{"formula": "Al2CoRh3Ni2", "sg": "Fmmm", "xc": "PBEsol+DMFT", "largest lasting moment of a d shell in the paramagnet [μB]": 1.032, "largest instantaneous moment of a d shell [μB]": 1.634, "mass enhancement of the quasiparticles": 2.175}
{"formula": "Ge2Mn2STe3", "sg": "R3m", "xc": "PBEsol+DMFT", "remark": "not the ground state", "largest lasting moment of a d shell in the paramagnet [μB]": 4.414, "largest instantaneous moment of a d shell [μB]": 4.462}
{"formula": "Nb2NiRu", "sg": "P4/mmm", "xc": "PBEsol+DMFT", "largest lasting moment of a d shell in the paramagnet [μB]": 0.102, "largest instantaneous moment of a d shell [μB]": 1.733, "mass enhancement of the quasiparticles": 1.208}
{"formula": "AlPd2", "sg": "I4/mmm", "xc": "PBEsol+DMFT", "largest lasting moment of a d shell in the paramagnet [μB]": 0.015, "largest instantaneous moment of a d shell [μB]": 0.665, "mass enhancement of the quasiparticles": 1.018}
{"formula": "antiperovskite Ti3InC", "sg": "Pm-3m", "xc": "PBEsol+DMFT", "largest lasting moment of a d shell in the paramagnet [μB]": 0.168, "largest instantaneous moment of a d shell [μB]": 1.617, "mass enhancement of the quasiparticles": 1.274}
{"formula": "Cr2GaInO6", "sg": "Pm", "case": "in the Mo2InGaO6 lattice", "xc": "PBEsol+DMFT", "largest lasting moment of a d shell in the paramagnet [μB]": 2.949, "largest instantaneous moment of a d shell [μB]": 3.085}
{"formula": "Mo2ScSi2", "sg": "P4/mbm", "xc": "PBEsol+DMFT", "largest lasting moment of a d shell in the paramagnet [μB]": 0.144, "largest instantaneous moment of a d shell [μB]": 1.719, "mass enhancement of the quasiparticles": 1.101}
{"formula": "RuPt", "sg": "P4/nmm", "xc": "PBEsol+DMFT", "largest lasting moment of a d shell in the paramagnet [μB]": 0.133, "largest instantaneous moment of a d shell [μB]": 1.595, "mass enhancement of the quasiparticles": 1.128}
{"formula": "CVMo", "sg": "P2/m", "xc": "PBEsol+DMFT", "largest lasting moment of a d shell in the paramagnet [μB]": 0.108, "largest instantaneous moment of a d shell [μB]": 1.780, "mass enhancement of the quasiparticles": 1.164}
{"formula": "LaNiSb2", "sg": "P4/nmm", "xc": "PBEsol+DMFT", "largest lasting moment of a d shell in the paramagnet [μB]": 0.078, "largest instantaneous moment of a d shell [μB]": 0.957, "mass enhancement of the quasiparticles": 1.200}
{"formula": "C49 titanium disilicide", "xc": "PBEsol+DMFT", "largest lasting moment of a d shell in the paramagnet [μB]": 0.051, "largest instantaneous moment of a d shell [μB]": 1.634, "mass enhancement of the quasiparticles": 1.100}
{"formula": "Br6Cs2MnPb", "sg": "P-3m1", "xc": "PBEsol+DMFT", "largest lasting moment of a d shell in the paramagnet [μB]": 4.874, "largest instantaneous moment of a d shell [μB]": 4.887}
{"formula": "Hf2TiSi6", "sg": "C222", "xc": "PBEsol+DMFT", "largest lasting moment of a d shell in the paramagnet [μB]": 0.100, "largest instantaneous moment of a d shell [μB]": 1.621, "mass enhancement of the quasiparticles": 1.039}
{"formula": "BiCo4In4Sb3", "sg": "P-43m", "xc": "PBEsol+DMFT", "largest lasting moment of a d shell in the paramagnet [μB]": 0.168, "largest instantaneous moment of a d shell [μB]": 1.349, "mass enhancement of the quasiparticles": 1.294}
{"formula": "CMnY2Zn", "sg": "P4/mmm", "xc": "PBEsol+DMFT", "largest lasting moment of a d shell in the paramagnet [μB]": 1.487, "largest instantaneous moment of a d shell [μB]": 2.359, "mass enhancement of the quasiparticles": 2.323}
{"formula": "CoFe3S4", "sg": "I-42m", "xc": "PBEsol+DMFT", "largest lasting moment of a d shell in the paramagnet [μB]": 0.197, "largest instantaneous moment of a d shell [μB]": 1.805, "mass enhancement of the quasiparticles": 1.360}
{"formula": "Al8NiSc2", "sg": "P4/mmm", "xc": "PBEsol+DMFT", "largest lasting moment of a d shell in the paramagnet [μB]": 0.023, "largest instantaneous moment of a d shell [μB]": 0.946, "mass enhancement of the quasiparticles": 1.015}
{"formula": "NbW", "sg": "Fd-3m", "xc": "PBEsol+DMFT", "largest lasting moment of a d shell in the paramagnet [μB]": 0.051, "largest instantaneous moment of a d shell [μB]": 1.712, "mass enhancement of the quasiparticles": 1.051}
{"formula": "CoV", "sg": "Pm-3m", "xc": "PBEsol+DMFT", "largest lasting moment of a d shell in the paramagnet [μB]": 0.820, "largest instantaneous moment of a d shell [μB]": 1.989, "mass enhancement of the quasiparticles": 2.230}
{"formula": "Fe2P2Y", "sg": "I4/mmm", "case": "in the YRu2P2 lattice", "xc": "PBEsol+DMFT", "largest lasting moment of a d shell in the paramagnet [μB]": 0.514, "largest instantaneous moment of a d shell [μB]": 1.784, "mass enhancement of the quasiparticles": 1.595}
{"formula": "NbRuP", "sg": "F-43m", "xc": "PBEsol+DMFT", "largest lasting moment of a d shell in the paramagnet [μB]": 0.000, "largest instantaneous moment of a d shell [μB]": 1.659}
{"formula": "BaMnWO6", "sg": "P312", "case": "-1% uniaxial strain along [11-20]", "xc": "PBEsol+DMFT", "largest lasting moment of a d shell in the paramagnet [μB]": 2.941, "largest instantaneous moment of a d shell [μB]": 3.146}
{"formula": "NiPt", "sg": "R-3m", "case": "+2.25% biaxial strain in (10-10), no Poisson relaxation", "xc": "PBEsol+DMFT", "largest lasting moment of a d shell in the paramagnet [μB]": 0.612, "largest instantaneous moment of a d shell [μB]": 1.064, "mass enhancement of the quasiparticles": 2.607}
{"formula": "AgNi2Ga", "sg": "P4/mmm", "xc": "PBEsol+DMFT", "largest lasting moment of a d shell in the paramagnet [μB]": 0.065, "largest instantaneous moment of a d shell [μB]": 0.982, "mass enhancement of the quasiparticles": 1.404}